| Crystal | Space group | Functional | Result | experimental value |
|---|---|---|---|---|
| Na2LiTiCl6 | P1, No. 1 | HSE06 | magnitude of the largest Ti magnetic moment within atomic spheres 0.83 μ_B | - |
| PbAc2Br8 | C2/m | HSE06 | theoretical electronic band gap 4.0 eV | - |
| Ta4Mn3Ru | Pmmm | r2SCAN | shortest Ta–Mn bond length 2.59 Å; shortest Ta–Ru bond length 2.67 Å | - |
| BiGa2AlS6 | C2/c, No. 15 | r2SCAN | electron effective mass along b 0.34 m0; effective mass of electrons at an angle of 5° to the crystallographic c axis 0.36 m0; electron effective mass at 5° from the normal to the bc plane 3.1 m0 | - |
| MgAuAl | Pnma, No. 62 | r2SCAN | average volume of magnesium atoms by Bader partitioning 6.3 Å^3; average volume of gold atoms by Bader partitioning 38.0 Å^3; average volume of aluminum atoms by Bader partitioning 9.6 Å^3 | - |
| KBi4F13 | I-4, No. 82 | r2SCAN | electron effective mass 2.10 m0 | - |
| Se | P3221 | r2SCAN+rVV10 shifted to the HSE06 gap | n(E ⊥ c) at 589 nm 3.00; refractive index nc at 589 nm 3.95 | Se (hexagonal, P3121): refractive index = 2.9 (at 4000 nm, in the basal plane); Se (trigonal, class 32, P3121): refractive index = 3.573 (single crystal, at 1150 nm, along c) |
| Cs2SrMnCl6 | Fm-3m, No. 225 | r2SCAN+U+rVV10 | formation energy from the elements -2.3 eV atom⁻¹ | - |
| NbNi2Ir | Cmcm | r2SCAN | average volume of niobium atoms by Bader partitioning 11.8 Å^3; average volume of nickel atoms by Bader partitioning 11.3 Å^3; average volume of iridium atoms by Bader partitioning 17.8 Å^3 | - |
| Ba2Mg2Pd | C2/c, No. 15 | r2SCAN | interband ε2 at 0.5 eV 69; interband ε2 at 0.75 eV 42; interband ε2 at 1 eV 32; interband ε2 at 1.25 eV 22; interband ε2 at 1.5 eV 17; interband ε2 at 2 eV 12 | - |
| Na4Sc3NpS8 | R-3m, No. 166 | r2SCAN | largest spin magnetic moment in an atom-centered sphere 3.51 μ_B | - |
| Y3Ni8Pd | R3m, No. 160 | r2SCAN | density of states at the Fermi level 0.83 per eV per atom | - |
| ZnGa2Sn2 | P4/mbm, No. 127 | r2SCAN | mean atomic volume 23 Å3/atom | - |
| Ta4InC2As | P-6m2 | r2SCAN | real part of the dielectric constant at a wavelength of 633 nm 5.8; imaginary permittivity ε″ at 633 nm 18 | - |
| RbKSbF5 | Cmcm, No. 63 | r2SCAN+rVV10 shifted to the HSE06 gap | direct absorption edge (α = 1 μm⁻¹) 6.21 eV; theoretical onset–gap separation (E_onset − E_gap) 0.14 eV; direct absorption edge (α = 10 μm⁻¹) 6.23 eV; direct optical absorption coefficient α at λ = 589 nm 0.00 per μm; ideal solar cell efficiency for a 0.5 μm thick absorber with direct absorption only 0.0 % | - |
| AuSnTe | Pmn21, No. 31 | r2SCAN+rVV10 | modulus of rigidity 17.7 GPa; elastic modulus 49.2 GPa; Poisson ratio 0.39; mass per unit volume 9.15 g/cc; inverse volume compressibility 72.9 GPa; universal anisotropy factor AU 0.42 | - |
| YAu7Ga5 | Imm2, No. 44 | r2SCAN | absorption cross section per unit volume of a small sphere in water from 400 to 700 nm 14 μm²/μm³; absorption cross section per unit volume of a small sphere in water from 700 to 1350 nm 2.6 μm²/μm³ | - |
| Rb4Pt2AsP | Amm2 | r2SCAN+rVV10 | density of states at the Fermi level 0.19 per eV per atom | - |
| C12H28N12O2 | P-1, No. 2 | r2SCAN+rVV10 shifted to the HSE06 gap | real part of the refractive index at 589 nm with the electric field 37° off the a axis 1.54; index of refraction at 34° to the b-axis for a wavelength of 589 nm 1.67; RI at 589 nm (32° from the c axis) 1.94 | - |
| CrAmO3 | Pnma, No. 62 | HSE06 | magnitude of the largest Am magnetic moment within atomic spheres 5.45 μ_B; magnitude of the largest Cr magnetic moment within atomic spheres 2.41 μ_B | - |
| YNb3(PO4)6 | R3, No. 146 | r2SCAN | electron effective mass 7.00 m0 | - |
| PdInGa4 | I4/mcm | r2SCAN | palladium electric field gradient (Vzz) 1.81 ×10²¹ V/m²; ηQ(Pd) 0.00; modulus of the palladium nuclear quadrupole coupling e²Qq/h 29.0 MHz; highest-frequency Pd NQR line 8.69 MHz; indium electric field gradient (Vzz) -14.7 ×10²¹ V/m²; ηQ(In) 0.00 | - |
| Cu3SF2 | Imm2, No. 44 | r2SCAN | plasma energy ħω_p 2.92 eV; √⟨v_F²⟩ 3.60 ×10⁵ m/s; ρλ 21.6 ×10⁻¹⁶ Ω m²; smallest principal plasma frequency 0.80 eV; ħω_p (max) 4.88 eV; ρ0λ along the best axis 7.89 ×10⁻¹⁶ Ω m² | - |
| MgZn6Al2 | Immm, No. 71 | r2SCAN | theoretical electronic band gap 0.0 eV | - |